Simulation summary

1. Sn2SeBr2 [P21/m]: r²SCAN+rVV10 ε(0) 39
2. tetragonal NbO(AsO₄) [No. 85]: r2SCAN ε(0) 13